A substitutional Cu impurity at the Ta site (Cu_{Ta}) in gamma′-TaCo3 (1 out of 8) was studied in DFT (r2SCAN), where its lattice constant a equals 3.610 Å, its mean distance from the doped site to its 12 nearest neighbours equals 2.486 Å and its change in volume per atom equals 0.840 %.

Within AM05, a substitutional Pd impurity at the Cu site (Pd_{Cu}) in tetragonal Sc3Cu2Zn intermetallic (P4/mmm) (with 25% palladium) is found to have a density of states within about 0.4 eV of the Fermi level of 0.826 states/eV per atom.

Within SevenNet-0 (machine-learned potential), orthorhombic Co6Ni3Cu intermetallic (Amm2) is found to have a formation energy of 0.05 eV per atom.

Within DFT (r2SCAN), orthorhombic Mn2Fe10Pt2CoNi (Imm2) is found to have a density of 9.784 g/cm³, a mean distance to the nearest neighbour of 2.475 Å, a lattice constant a of 5.760 Å, a lattice constant b of 8.358 Å, a lattice constant c of 8.292 Å and a mean distance from Co to its 8 nearest neighbours of 2.457 Å.

AgAu3Al4S2Te6 (P1) was studied in hybrid DFT (HSE06), where its calculated band gap equals 2.02 eV.

Within TM, tetragonal IrRh4In5 intermetallic (P4/mmm) (remark: doubtful: it includes the strain energy of another functional's geometry) is found to have a formation energy of -0.45 eV per atom.

Within DFT-PBEsol, a (100) slab of orthorhombic Sr2Cu2Zn intermetallic (Immm) (d_slab = 4.2 Å) is found to have a work function of 2.55 eV.

tetragonal Sr2PtZn7 intermetallic (P-4m2) was studied in r2SCAN+SOC, where its density of states within about 0.4 eV of the Fermi level equals 0.449 states/eV per atom.

A (110) slab of cubic MgAu2Sn intermetallic (Fm-3m) (d_slab = 9.5 Å) was studied in hybrid DFT (HSE06), where its density of states within about 0.2 eV of the Fermi level equals 0.304 states/eV per atom.

A substitutional Zn impurity at the Cr site (Zn_{Cr}) (site 2 of 3) in trigonal Cr2Se3 (chromium sesquiselenide) (P-31c) (1 out of 16) was studied in DFT (r2SCAN), where its density of states within about 0.4 eV of the Fermi level equals 0.223 states/eV per atom, its net spin moment of the cell equals 44.05 μB and its largest spin moment on one atom equals 3.151 μB.

Within BEEF-vdW, a (100) slab of tetragonal CdS (cadmium monosulfide) (P4_2/mnm) (d_slab = 10.6 Å) is found to have an ionization potential of 6.20 eV. As measured, CdS (P63mc) has an ionisation energy of 7.21 eV.

Within AM05, A15 Mo3Ir is found to have a density of states within about 0.4 eV of the Fermi level of 1.093 states/eV per atom.

Within DFT-PBEsol, rhombohedral InGa4N2As3(11-20) (R3m) (d_slab = 3.7 Å) is found to have an electron affinity of 3.69 eV.

Within hybrid DFT (HSE06), hexagonal Ti3Mo3Ge2Si(10-10) (P-62m) (d_slab = 6.0 Å) (remark: doubtful: it includes the strain energy of another functional's geometry) is found to have a surface energy of 2.30 J/m².

Within r2SCAN+D3(BJ)-ATM, tetragonal silver copper titanium sulfide Ag2CuTiS4 (I-42m) (remark: doubtful: the average over energy may be far from the value at the Fermi level itself, and can even change the other way) is found to have a density of states within about 0.4 eV of the Fermi level of 0.535 states/eV per atom.

Within rev-vdW-DF2, a neutral Zr-on-Hf antisite (site 3 of 3) in Hf3ZrS6Se2 (P3m1) (36-atom cell, from the pure elements) (remark: doubtful: it includes the strain energy of another functional's geometry) is found to have a formation energy of -0.01 eV.

A substitutional Au impurity at the Si site (Au_{Si}) in tetragonal Ba3SiO5 (tribarium silicate) (I4/mcm) (1 out of 4) was studied in vdW-DF-C09 (remark: doubtful: it includes the strain energy of another functional's geometry), where its substitution energy equals 11.02 eV.

Within DFT (r2SCAN), a neutral Pb antisite on the P site (Pb_{P}) in monoclinic PbGeP2O8 (C2/c) (48-atom supercell, referenced to the pure elements) is found to have a formation energy of 9.38 eV.

Within DFT (LDA), orthorhombic rubidium potassium copper arsenide RbKCuAs (Ama2) (remark: doubtful) is found to have a hole mass (harmonic mean over directions) of 2.034 m_e.

Sb substituting for Se (site 4 of 7) in Ga5Al3TeSe7 (P3m1) (3.57% Sb) was studied in HSE06+D3(BJ), where its calculated widest gap near the Fermi level equals 1.023 eV, its calculated gap between filled and empty levels equals 0.245 eV and its largest spin moment on one atom equals 0.275 μB.

A substitutional Pd impurity at the Y site (Pd_{Y}) in orthorhombic YNiO3 (yttrium nickelate) (Pnma) (1 out of 8) was studied in DFT (r2SCAN), where its lattice constant a equals 5.458 Å, its lattice constant b equals 7.414 Å, its lattice constant c equals 5.171 Å and its change in volume per atom equals -0.329 %.

tetragonal lanthanum manganese iridium phosphide La2MnIr3P4 (P-4m2) was studied in mBEEF, where its density of states within about 0.4 eV of the Fermi level equals 0.469 states/eV per atom.

A neutral Ag vacancy (site 2 of 2) in LiAg3Br4 (I-42m) (32-atom cell, from the pure elements) was studied in WC (remark: doubtful: it includes the strain energy of another functional's geometry), where its formation energy equals 0.84 eV.

Within DFT-PBEsol, trigonal Rh2Pd intermetallic (P-3m1) is found to have a density of states within about 0.4 eV of the Fermi level of 1.555 states/eV per atom.

Cr substituting for Sn in rock-salt SnSe (Fm-3m) (1 in 16) was studied in MGGAC, where its net spin moment of the cell equals 4.019 μB and its largest spin moment on one atom equals 3.988 μB.

A substitutional Zn impurity at the Li site (Zn_{Li}) (10-fold site) in tetragonal Li4OBr2 (I4/mmm) (1 out of 36) was studied in r2SCAN+D3(BJ), where its net spin moment of the cell equals 1 μB and its largest spin moment on one atom equals 0.193 μB.

A (100) slab of tetragonal SrS3 (strontium trisulfide) (P-42_1m) (d_slab = 13.3 Å) was studied in DFT-PBEsol, where its surface energy equals 0.43 J/m².

Within PET-OMat-S (machine-learned potential), Ti8Co7Ir (I4/mmm) is found to have a volume of 13.6 Å³ per atom.

Within hybrid DFT (HSE06), a substitutional Mg impurity at the Na site (Mg_{Na}) in hexagonal Na2LiAu3 intermetallic (P6_3/mmc) (1 out of 12) is found to have a substitution energy of -0.03 eV.

Within DFT (r2SCAN), the (100) surface of Ag3AsS4 (I-42m) (11.3 Å film) is found to have a surface energy of 0.36 J/m².

The (110) surface of Ga2V2O7 (C2/m) (14.6 Å film) was studied in hybrid DFT (HSE06) (remark: doubtful: the cells may be in different spin or electronic states, so their differences needn't come from the stated change), where its electron affinity equals 4.62 eV.

A substitutional As impurity at the Ni site (As_{Ni}) in Ni3Sn-type Ni3In (1 out of 18) was studied in r2SCAN+rVV10, where its density of states within about 0.4 eV of the Fermi level equals 0.897 states/eV per atom and its largest spin moment on one atom equals 0.000 μB.